DFT results

[DFT-r2SCAN] Al3Ir2RhZr3 [P-62m]: computed band gap including spin-orbit coupling = 0.00 eV